Computed values

compound	space group	system	functional	result
CsCl-type AuZn	-	+1% strain along [111], no Poisson relaxation	r2SCAN	resistivity–mean free path product in the basal plane 8.217 10⁻¹⁶ Ω m²; ρ0λ along c 8.082 10⁻¹⁶ Ω m²
WSiC2	P-4m2	-	PBEsol	resistivity–mean free path product in the basal plane 7.039 10⁻¹⁶ Ω m²; ρ0λ along c 8.434 10⁻¹⁶ Ω m²
WC-type MoP	-	-	PBEsol	resistivity–mean free path product in the basal plane 12.45 10⁻¹⁶ Ω m²; ρ0λ along c 8.903 10⁻¹⁶ Ω m²
γ-TiAl	P4/mmm	+3% biaxial strain parallel to (001)	r2SCAN	resistivity–mean free path product in the basal plane 8.334 10⁻¹⁶ Ω m²; ρ0λ along c 10.94 10⁻¹⁶ Ω m²; strain energy per atom 16.52 meV/atom; direction-averaged in-plane stress σip (positive for tension) 4.824 GPa
RuAl intermetallic	P-6m2	at the lattice parameters of RuCu	r2SCAN	resistivity–mean free path product in the basal plane 7.471 10⁻¹⁶ Ω m²; ρ0λ along c 4.013 10⁻¹⁶ Ω m²
kotulskite (PdTe)	P63/mmc	-1.5% biaxial strain in the (0001) plane	PBEsol	resistivity–mean free path product in the basal plane 12.70 10⁻¹⁶ Ω m²; ρ0λ along c 6.862 10⁻¹⁶ Ω m²; strain energy per atom 5.407 meV/atom; direction-averaged in-plane stress σip (positive for tension) -2.686 GPa
WTi3 intermetallic	P4/mmm	-	r2SCAN	resistivity–mean free path product in the basal plane 4.763 10⁻¹⁶ Ω m²; ρ0λ along c 10.76 10⁻¹⁶ Ω m²
body-centered cubic Rb	-	+2.4% biaxial strain parallel to (111)	PBE	resistivity–mean free path product in the basal plane 25.41 10⁻¹⁶ Ω m²; ρ0λ along c 25.47 10⁻¹⁶ Ω m²
Mo2RhPt intermetallic	P4mm	at the lattice parameters of Ru2RhPt	PBEsol	resistivity–mean free path product in the basal plane 6.771 10⁻¹⁶ Ω m²; ρ0λ along c 17.23 10⁻¹⁶ Ω m²
TiMoCu2 intermetallic	P4mm	-	PBEsol	resistivity–mean free path product in the basal plane 9.570 10⁻¹⁶ Ω m²; ρ0λ along c 17.75 10⁻¹⁶ Ω m²
fluorite-type LaH2	-	+2% biaxial strain parallel to (001)	PBEsol	resistivity–mean free path product in the basal plane 17.49 10⁻¹⁶ Ω m²; ρ0λ along c 15.97 10⁻¹⁶ Ω m²; strain energy per atom 2.764 meV/atom; direction-averaged in-plane stress σip (positive for tension) 1.578 GPa
In	I4/mmm	at 1 GPa	WC	resistivity–mean free path product in the basal plane 6.686 10⁻¹⁶ Ω m²; ρ0λ along c 7.499 10⁻¹⁶ Ω m²
rocksalt SnAs	Fm-3m	+1% [001] uniaxial strain	PBEsol	resistivity–mean free path product in the basal plane 9.329 10⁻¹⁶ Ω m²; ρ0λ along c 9.177 10⁻¹⁶ Ω m²; strain energy per atom 1.065 meV/atom; uniaxial tensile stress (negative in compression) 1.471 GPa
blue gold (AuIn2)	-	+3% biaxial strain parallel to (111)	PBEsol	resistivity–mean free path product in the basal plane 11.63 10⁻¹⁶ Ω m²; ρ0λ along c 12.24 10⁻¹⁶ Ω m²; direction-averaged in-plane stress σip (positive for tension) 3.320 GPa
scandium iridium silicide (ScIrSi3)	I4mm	-	PBEsol	resistivity–mean free path product in the basal plane 19.20 10⁻¹⁶ Ω m²; ρ0λ along c 19.80 10⁻¹⁶ Ω m²; Poisson's ratio (Voigt–Reuss–Hill average) 0.362; vL (polycrystal) 5.409 km/s; transverse elastic wave velocity in the polycrystal 2.514 km/s; ΘD (elastic) 334.2 K
CsCl-type RhAl	-	-1.5% [111] uniaxial strain	LDA	resistivity–mean free path product in the basal plane 16.68 10⁻¹⁶ Ω m²; ρ0λ along c 17.02 10⁻¹⁶ Ω m²; strain energy per atom 3.131 meV/atom; uniaxial tensile stress (negative in compression) -5.079 GPa